Simulation summary

We ran r²SCAN+U on Ni2O(AsO4) (space group C2/c) and found that its density is 5.10 g/cm³, its energy above competing phases is 74 meV/atom and its states at Fermi level is 0.07 per eV per atom.